Calculated properties

crystal, symmetry, case, functional, remark, result
monoclinic KTlYInSe4, "P2/m, #10", -, DFT-r2SCAN, -, calculated band gap 0.66 eV
orthorhombic TlPO4, "Cmcm, #63", (010) face, r²SCAN+rVV10, -, surface energy 1.03 J/m²
monoclinic Ni13Fe2O16, "C2/m, #12", (20-1) face, DFT-r2SCAN, may be polar, surface energy 1.15 J/m²
rhombohedral BaPtAl, "R-3m, #166", (0001) face, r²SCAN+rVV10, -, work function 2.73 eV
monoclinic Na7Mg8CdOF23, "Pm, #6", -, DFT-r2SCAN, -, net moment 0.00 μB per atom
tetragonal NaVO3, "P4mm, #99", -, r²SCAN+rVV10, -, net moment 0.00 μB per atom
monoclinic Bi2Sb3As3O12, "Pc, #7", -, DFT-r2SCAN, -, calculated band gap 3.46 eV
chopinite Mg3(PO4)2, "P21/c, #14", -, DFT-HSE06, -, calculated band gap 7.30 eV
cubic Cs2TlAgCl6, -, "(110) face, a different cut", r²SCAN+rVV10, -, surface energy 0.50 J/m²
hexagonal TiVC2, "P63/mmc, #194", -, DFT-r2SCAN, -, elongation of the equilibrium shape 1.32; flatness of the equilibrium shape 1; mean surface energy of the equilibrium shape 2.36 J/m²; formation energy of a 5 nm particle -0.526 eV per atom
hexagonal Ba2AlTaO6, "P63mc, #186", -, DFT-HSE06, -, volume 12.9 Å³ per atom
orthorhombic Ti3Al2Si4, "Amm2, #38", "(133) face, slab: large", RPBE, -, adsorption energy of H by RPBE -0.59 eV
Mn3Co, P4/mmm, (100) surface, DFT-r2SCAN, -, surface energy 1.99 J/m²
rhombohedral ordered Ba0.75Sr0.25Al2, "R3m, #160", -, DFT-r2SCAN, -, net moment 0.00 μB per atom
orthorhombic LaReBeB3, "Cmmm, #65", (221) face, DFT-r2SCAN, -, work function 3.43 eV
tetragonal Cu2Se, "P43212, #96", "element: Cu, temperature: 600, vacancies: 0", "PET-MAD corrected by r²SCAN, by classical dynamics", -, "log tracer diffusion coefficient of Cu (or its upper limit) at 600 K in the perfect crystal -5.14 log₁₀ of cm²/s; log10 of Cu's ionic conductivity (or its upper limit) at 600 K in the perfect crystal, in dynamics under a potential corrected by DFT 0.35 S/cm"